DFT results

Mg2Au (No. 62), structure optimized with r2SCAN, axes chosen so that c > a > b by r2SCAN+SOC + Boltzmann transport with a constant relaxation time (remark: the same calculation in r2SCAN missed its lab check on Hall coefficients for a constant mean free path; a component's sign depends on the scattering that is assumed) -> ordinary Hall coefficient R_0 at 295 K in a weak field parallel to a (negative for electron-like carriers) 0.506 ×10⁻¹⁰ m³/C, low-field ordinary Hall constant at 295 K for a field applied along the b direction (positive if hole-like) 0.491 ×10⁻¹⁰ m³/C, ordinary weak-field Hall coefficient at 295 K with the field along the c axis (negative for electron-like carriers) 1.31 ×10⁻¹⁰ m³/C, directional mean of the ordinary Hall coefficient for ω_cτ ≪ 1 at 295 K (R_H < 0 for electrons) 0.769 ×10⁻¹⁰ m³/C
LaRhIn (No. 189), r2SCAN-relaxed structure by LAK + Boltzmann transport with a constant mean free path (remark: the same calculation in r2SCAN missed its lab check; a component's sign depends on the scattering that is assumed) -> ordinary Hall coefficient R_0 at 295 K in a weak field parallel to a (negative for electron-like carriers) -1.14 ×10⁻¹⁰ m³/C, ordinary weak-field Hall coefficient at 295 K with the field along the c axis (negative for electron-like carriers) 1.50 ×10⁻¹⁰ m³/C, directional mean of the ordinary Hall coefficient for ω_cτ ≪ 1 at 295 K (R_H < 0 for electrons) -0.259 ×10⁻¹⁰ m³/C
Cu2Sb (P4/nmm), r2SCAN structure by r2SCAN+SOC + Boltzmann transport with a constant mean free path (remark: the same calculation in r2SCAN missed its lab check) -> ordinary Hall coefficient R_0 at 295 K in a weak field parallel to a (negative for electron-like carriers) 1.20 ×10⁻¹⁰ m³/C, ordinary weak-field Hall coefficient at 295 K with the field along the c axis (negative for electron-like carriers) 1.80 ×10⁻¹⁰ m³/C, directional mean of the ordinary Hall coefficient for ω_cτ ≪ 1 at 295 K (R_H < 0 for electrons) 1.40 ×10⁻¹⁰ m³/C
LaRhAs (No. 109), r2SCAN-relaxed structure by HSE06 + Boltzmann transport with a constant relaxation time (remark: the same calculation in r2SCAN missed its lab check on Hall coefficients for a constant mean free path; a component's sign depends on the scattering that is assumed) -> ordinary Hall coefficient R_0 at 295 K in a weak field parallel to a (negative for electron-like carriers) 3.58 ×10⁻¹⁰ m³/C, ordinary weak-field Hall coefficient at 295 K with the field along the c axis (negative for electron-like carriers) -0.684 ×10⁻¹⁰ m³/C, directional mean of the ordinary Hall coefficient for ω_cτ ≪ 1 at 295 K (R_H < 0 for electrons) 2.16 ×10⁻¹⁰ m³/C
TiNiSi-type LaPtSn (Pnma), r2SCAN structure, axes b < a < c by PBEsol + Boltzmann transport with a constant mean free path (remark: the same calculation in r2SCAN missed its lab check; the mean Hall coefficient's sign depends on the scattering that is assumed; so anisotropic that a polycrystal's value can lie far from the mean) -> ordinary Hall coefficient R_0 at 295 K in a weak field parallel to a (negative for electron-like carriers) 3.56 ×10⁻¹⁰ m³/C, low-field ordinary Hall constant at 295 K for a field applied along the b direction (positive if hole-like) -6.44 ×10⁻¹⁰ m³/C, ordinary weak-field Hall coefficient at 295 K with the field along the c axis (negative for electron-like carriers) 3.01 ×10⁻¹⁰ m³/C, directional mean of the ordinary Hall coefficient for ω_cτ ≪ 1 at 295 K (R_H < 0 for electrons) 0.043 ×10⁻¹⁰ m³/C
Ta6S (No. 2), structure optimized with r2SCAN, axes chosen so that b > c > a by r2SCAN + Boltzmann transport with a constant mean free path (remark: this method missed its lab check; the mean Hall coefficient's sign depends on the scattering that is assumed; the bands' parts of the mean Hall coefficient nearly cancel, so unequal scattering could change even its sign) -> directional mean of the ordinary Hall coefficient for ω_cτ ≪ 1 at 295 K (R_H < 0 for electrons) 3.35 ×10⁻¹⁰ m³/C
LiCu2Sn (No. 194), r2SCAN-relaxed structure by HSE06 + Boltzmann transport with a constant relaxation time (remark: the same calculation in r2SCAN missed its lab check on Hall coefficients for a constant mean free path) -> ordinary Hall coefficient R_0 at 295 K in a weak field parallel to a (negative for electron-like carriers) 1.94 ×10⁻¹⁰ m³/C, ordinary weak-field Hall coefficient at 295 K with the field along the c axis (negative for electron-like carriers) 3.63 ×10⁻¹⁰ m³/C, directional mean of the ordinary Hall coefficient for ω_cτ ≪ 1 at 295 K (R_H < 0 for electrons) 2.51 ×10⁻¹⁰ m³/C
TiP-type ZrAs (No. 194), r2SCAN-relaxed structure by r2SCAN+SOC + Boltzmann transport with a constant relaxation time (remark: the same calculation in r2SCAN missed its lab check on Hall coefficients for a constant mean free path) -> ordinary Hall coefficient R_0 at 295 K in a weak field parallel to a (negative for electron-like carriers) -17.3 ×10⁻¹⁰ m³/C, ordinary weak-field Hall coefficient at 295 K with the field along the c axis (negative for electron-like carriers) -5.58 ×10⁻¹⁰ m³/C, directional mean of the ordinary Hall coefficient for ω_cτ ≪ 1 at 295 K (R_H < 0 for electrons) -13.4 ×10⁻¹⁰ m³/C
WP2 (Cmc21), r2SCAN structure, axes a < c < b by HSE06 + Boltzmann transport with a constant relaxation time (remark: the same calculation in r2SCAN missed its lab check on Hall coefficients for a constant mean free path; a component's sign depends on the scattering that is assumed; so anisotropic that a polycrystal's value can lie far from the mean) -> ordinary Hall coefficient R_0 at 295 K in a weak field parallel to a (negative for electron-like carriers) -29.8 ×10⁻¹⁰ m³/C, low-field ordinary Hall constant at 295 K for a field applied along the b direction (positive if hole-like) -20.4 ×10⁻¹⁰ m³/C, ordinary weak-field Hall coefficient at 295 K with the field along the c axis (negative for electron-like carriers) -47.7 ×10⁻¹⁰ m³/C, directional mean of the ordinary Hall coefficient for ω_cτ ≪ 1 at 295 K (R_H < 0 for electrons) -32.7 ×10⁻¹⁰ m³/C
cubic ReO3, r2SCAN-relaxed structure by PBEsol + Boltzmann transport with a constant relaxation time (remark: the same calculation in r2SCAN missed its lab check on Hall coefficients for a constant mean free path) -> ordinary low-field Hall coefficient R_H at 295 K (negative for electrons) -2.48 ×10⁻¹⁰ m³/C
CsCl-type LaIn, r2SCAN-relaxed structure by r2SCAN + Boltzmann transport with a constant relaxation time (remark: this method missed its lab check on Hall coefficients for a constant mean free path; the lattice has imaginary phonons at 295 K in one or more functionals; the mean Hall coefficient's sign depends on the scattering that is assumed) -> ordinary low-field Hall coefficient R_H at 295 K (negative for electrons) -11.6 ×10⁻¹⁰ m³/C
Li2MgTl (No. 225), r2SCAN-relaxed structure by r2SCAN+SOC + Boltzmann transport with a constant mean free path (remark: the same calculation in r2SCAN missed its lab check) -> ordinary low-field Hall coefficient R_H at 295 K (negative for electrons) 1.04 ×10⁻¹⁰ m³/C
LaNi2Si2 (No. 139), r2SCAN-relaxed structure by LAK + Boltzmann transport with a constant mean free path (remark: the same calculation in r2SCAN missed its lab check) -> ordinary Hall coefficient R_0 at 295 K in a weak field parallel to a (negative for electron-like carriers) 1.73 ×10⁻¹⁰ m³/C, ordinary weak-field Hall coefficient at 295 K with the field along the c axis (negative for electron-like carriers) -1.20 ×10⁻¹⁰ m³/C, directional mean of the ordinary Hall coefficient for ω_cτ ≪ 1 at 295 K (R_H < 0 for electrons) 0.753 ×10⁻¹⁰ m³/C
LiPd2Sn (No. 225), r2SCAN-relaxed structure by r2SCAN+SOC + Boltzmann transport with a constant relaxation time (remark: the same calculation in r2SCAN missed its lab check on Hall coefficients for a constant mean free path; the lattice has imaginary phonons at 295 K in one or more functionals) -> ordinary low-field Hall coefficient R_H at 295 K (negative for electrons) 0.240 ×10⁻¹⁰ m³/C
SrSn4 (Cmcm), r2SCAN structure, axes a < c < b by r2SCAN+SOC + Boltzmann transport with a constant relaxation time (remark: the same calculation in r2SCAN missed its lab check on Hall coefficients for a constant mean free path) -> ordinary Hall coefficient R_0 at 295 K in a weak field parallel to a (negative for electron-like carriers) 0.457 ×10⁻¹⁰ m³/C, low-field ordinary Hall constant at 295 K for a field applied along the b direction (positive if hole-like) 1.52 ×10⁻¹⁰ m³/C, ordinary weak-field Hall coefficient at 295 K with the field along the c axis (negative for electron-like carriers) -1.22 ×10⁻¹⁰ m³/C, directional mean of the ordinary Hall coefficient for ω_cτ ≪ 1 at 295 K (R_H < 0 for electrons) 0.252 ×10⁻¹⁰ m³/C
LuNiGa4 (Cmcm), r2SCAN structure, axes a < c < b by HSE06 + Boltzmann transport with a constant relaxation time (remark: the same calculation in r2SCAN missed its lab check on Hall coefficients for a constant mean free path; so anisotropic that a polycrystal's value can lie far from the mean) -> ordinary Hall coefficient R_0 at 295 K in a weak field parallel to a (negative for electron-like carriers) 1.65 ×10⁻¹⁰ m³/C, low-field ordinary Hall constant at 295 K for a field applied along the b direction (positive if hole-like) 1.95 ×10⁻¹⁰ m³/C, ordinary weak-field Hall coefficient at 295 K with the field along the c axis (negative for electron-like carriers) 0.691 ×10⁻¹⁰ m³/C, directional mean of the ordinary Hall coefficient for ω_cτ ≪ 1 at 295 K (R_H < 0 for electrons) 1.43 ×10⁻¹⁰ m³/C
α-ThSi2-type LaGe2, r2SCAN-relaxed structure by HSE06 + Boltzmann transport with a constant mean free path (remark: the same calculation in r2SCAN missed its lab check) -> ordinary Hall coefficient R_0 at 295 K in a weak field parallel to a (negative for electron-like carriers) -3.25 ×10⁻¹⁰ m³/C, ordinary weak-field Hall coefficient at 295 K with the field along the c axis (negative for electron-like carriers) -12.0 ×10⁻¹⁰ m³/C, directional mean of the ordinary Hall coefficient for ω_cτ ≪ 1 at 295 K (R_H < 0 for electrons) -6.17 ×10⁻¹⁰ m³/C
BaPtSi (P213), r2SCAN structure by r2SCAN+SOC + Boltzmann transport with a constant relaxation time (remark: the same calculation in r2SCAN missed its lab check on Hall coefficients for a constant mean free path) -> ordinary low-field Hall coefficient R_H at 295 K (negative for electrons) 10.6 ×10⁻¹⁰ m³/C
SrOs2P2 (I4/mmm), r2SCAN structure by r2SCAN + Boltzmann transport with a constant mean free path (remark: this method missed its lab check) -> ordinary Hall coefficient R_0 at 295 K in a weak field parallel to a (negative for electron-like carriers) 3.71 ×10⁻¹⁰ m³/C, ordinary weak-field Hall coefficient at 295 K with the field along the c axis (negative for electron-like carriers) -1.99 ×10⁻¹⁰ m³/C, directional mean of the ordinary Hall coefficient for ω_cτ ≪ 1 at 295 K (R_H < 0 for electrons) 1.81 ×10⁻¹⁰ m³/C
Mg3Au (P63cm), r2SCAN structure by LAK + Boltzmann transport with a constant mean free path (remark: the same calculation in r2SCAN missed its lab check; a component's sign depends on the scattering that is assumed; may not be converged) -> ordinary Hall coefficient R_0 at 295 K in a weak field parallel to a (negative for electron-like carriers) 1.36 ×10⁻¹⁰ m³/C, ordinary weak-field Hall coefficient at 295 K with the field along the c axis (negative for electron-like carriers) -1.22 ×10⁻¹⁰ m³/C, directional mean of the ordinary Hall coefficient for ω_cτ ≪ 1 at 295 K (R_H < 0 for electrons) 0.501 ×10⁻¹⁰ m³/C
Zr5Sn3S (No. 193), r2SCAN-relaxed structure by r2SCAN+SOC + Boltzmann transport with a constant mean free path (remark: the same calculation in r2SCAN missed its lab check; a component's sign depends on the scattering that is assumed; so anisotropic that a polycrystal's value can lie far from the mean) -> ordinary Hall coefficient R_0 at 295 K in a weak field parallel to a (negative for electron-like carriers) 0.562 ×10⁻¹⁰ m³/C, ordinary weak-field Hall coefficient at 295 K with the field along the c axis (negative for electron-like carriers) 4.00 ×10⁻¹⁰ m³/C, directional mean of the ordinary Hall coefficient for ω_cτ ≪ 1 at 295 K (R_H < 0 for electrons) 1.71 ×10⁻¹⁰ m³/C
YRh2B2C (No. 139), r2SCAN-relaxed structure by LAK + Boltzmann transport with a constant relaxation time (remark: the same calculation in r2SCAN missed its lab check on Hall coefficients for a constant mean free path) -> ordinary Hall coefficient R_0 at 295 K in a weak field parallel to a (negative for electron-like carriers) 1.60 ×10⁻¹⁰ m³/C, ordinary weak-field Hall coefficient at 295 K with the field along the c axis (negative for electron-like carriers) 1.38 ×10⁻¹⁰ m³/C, directional mean of the ordinary Hall coefficient for ω_cτ ≪ 1 at 295 K (R_H < 0 for electrons) 1.53 ×10⁻¹⁰ m³/C
Li4RhH5 (No. 139), r2SCAN-relaxed structure by PBEsol + Boltzmann transport with a constant relaxation time (remark: the same calculation in r2SCAN missed its lab check on Hall coefficients for a constant mean free path) -> ordinary Hall coefficient R_0 at 295 K in a weak field parallel to a (negative for electron-like carriers) -0.627 ×10⁻¹⁰ m³/C, ordinary weak-field Hall coefficient at 295 K with the field along the c axis (negative for electron-like carriers) -5.38 ×10⁻¹⁰ m³/C, directional mean of the ordinary Hall coefficient for ω_cτ ≪ 1 at 295 K (R_H < 0 for electrons) -2.21 ×10⁻¹⁰ m³/C
RbAu5 (No. 191), r2SCAN-relaxed structure by HSE06 + Boltzmann transport with a constant relaxation time (remark: the same calculation in r2SCAN missed its lab check on Hall coefficients for a constant mean free path; a component's sign depends on the scattering that is assumed) -> ordinary Hall coefficient R_0 at 295 K in a weak field parallel to a (negative for electron-like carriers) 0.506 ×10⁻¹⁰ m³/C, ordinary weak-field Hall coefficient at 295 K with the field along the c axis (negative for electron-like carriers) -2.61 ×10⁻¹⁰ m³/C, directional mean of the ordinary Hall coefficient for ω_cτ ≪ 1 at 295 K (R_H < 0 for electrons) -0.532 ×10⁻¹⁰ m³/C
V (Im-3m), r2SCAN structure by LAK + Boltzmann transport with a constant mean free path (remark: the same calculation in r2SCAN missed its lab check) -> ordinary low-field Hall coefficient R_H at 295 K (negative for electrons) 0.704 ×10⁻¹⁰ m³/C
BaAg2Ge2 (No. 139), r2SCAN-relaxed structure by PBEsol + Boltzmann transport with a constant mean free path (remark: the same calculation in r2SCAN missed its lab check) -> ordinary Hall coefficient R_0 at 295 K in a weak field parallel to a (negative for electron-like carriers) 0.545 ×10⁻¹⁰ m³/C, ordinary weak-field Hall coefficient at 295 K with the field along the c axis (negative for electron-like carriers) -0.208 ×10⁻¹⁰ m³/C, directional mean of the ordinary Hall coefficient for ω_cτ ≪ 1 at 295 K (R_H < 0 for electrons) 0.294 ×10⁻¹⁰ m³/C
Ba7Al4Ge9 (No. 42), r²SCAN geometry, c < a < b setting by HSE06 + Boltzmann transport with a constant mean free path (remark: the same calculation in r2SCAN missed its lab check; so anisotropic that a polycrystal's value can lie far from the mean) -> ordinary Hall coefficient R_0 at 295 K in a weak field parallel to a (negative for electron-like carriers) 10.8 ×10⁻¹⁰ m³/C, low-field ordinary Hall constant at 295 K for a field applied along the b direction (positive if hole-like) 2.84 ×10⁻¹⁰ m³/C, ordinary weak-field Hall coefficient at 295 K with the field along the c axis (negative for electron-like carriers) -35.0 ×10⁻¹⁰ m³/C, directional mean of the ordinary Hall coefficient for ω_cτ ≪ 1 at 295 K (R_H < 0 for electrons) -7.11 ×10⁻¹⁰ m³/C
Ta3Be2 (P4/mbm), r2SCAN structure by r2SCAN + Boltzmann transport with a constant relaxation time (remark: this method missed its lab check on Hall coefficients for a constant mean free path) -> ordinary Hall coefficient R_0 at 295 K in a weak field parallel to a (negative for electron-like carriers) 0.395 ×10⁻¹⁰ m³/C, ordinary weak-field Hall coefficient at 295 K with the field along the c axis (negative for electron-like carriers) 1.90 ×10⁻¹⁰ m³/C, directional mean of the ordinary Hall coefficient for ω_cτ ≪ 1 at 295 K (R_H < 0 for electrons) 0.896 ×10⁻¹⁰ m³/C
Ti3Pd5 (No. 123), r2SCAN-relaxed structure by PBEsol + Boltzmann transport with a constant mean free path (remark: the same calculation in r2SCAN missed its lab check; the lattice has imaginary phonons at 295 K in one or more functionals; the mean Hall coefficient's sign depends on the scattering that is assumed; so anisotropic that a polycrystal's value can lie far from the mean) -> ordinary Hall coefficient R_0 at 295 K in a weak field parallel to a (negative for electron-like carriers) 0.369 ×10⁻¹⁰ m³/C, ordinary weak-field Hall coefficient at 295 K with the field along the c axis (negative for electron-like carriers) 1.11 ×10⁻¹⁰ m³/C, directional mean of the ordinary Hall coefficient for ω_cτ ≪ 1 at 295 K (R_H < 0 for electrons) 0.615 ×10⁻¹⁰ m³/C
CaZn5 (No. 191), r2SCAN-relaxed structure by r2SCAN + Boltzmann transport with a constant mean free path (remark: this method missed its lab check) -> ordinary Hall coefficient R_0 at 295 K in a weak field parallel to a (negative for electron-like carriers) 1.72 ×10⁻¹⁰ m³/C, ordinary weak-field Hall coefficient at 295 K with the field along the c axis (negative for electron-like carriers) 0.474 ×10⁻¹⁰ m³/C, directional mean of the ordinary Hall coefficient for ω_cτ ≪ 1 at 295 K (R_H < 0 for electrons) 1.31 ×10⁻¹⁰ m³/C
YAg (No. 221), r2SCAN-relaxed structure by r2SCAN+SOC + Boltzmann transport with a constant relaxation time (remark: the same calculation in r2SCAN missed its lab check on Hall coefficients for a constant mean free path) -> ordinary low-field Hall coefficient R_H at 295 K (negative for electrons) 0.968 ×10⁻¹⁰ m³/C
NbNiGe (Pnma), r2SCAN structure, axes b < a < c by LAK + Boltzmann transport with a constant relaxation time (remark: the same calculation in r2SCAN missed its lab check on Hall coefficients for a constant mean free path; so anisotropic that a polycrystal's value can lie far from the mean) -> ordinary Hall coefficient R_0 at 295 K in a weak field parallel to a (negative for electron-like carriers) -3.98 ×10⁻¹⁰ m³/C, low-field ordinary Hall constant at 295 K for a field applied along the b direction (positive if hole-like) 0.032 ×10⁻¹⁰ m³/C, ordinary weak-field Hall coefficient at 295 K with the field along the c axis (negative for electron-like carriers) -3.97 ×10⁻¹⁰ m³/C, directional mean of the ordinary Hall coefficient for ω_cτ ≪ 1 at 295 K (R_H < 0 for electrons) -2.64 ×10⁻¹⁰ m³/C